{"formula": "TiRuHfSi2", "sg": "I-4m2, tetragonal", "case": "lattice parameters set to HfRuNiSi2 values", "xc": "PBEsol", "lowest optical phonon at the zone centre (negative if imaginary) [cm⁻¹]": 128.0}